formula, space group, theory, ΔEf [eV atom⁻¹]
Zr2TiMo3N6, P312, optB86b-vdW, -1.14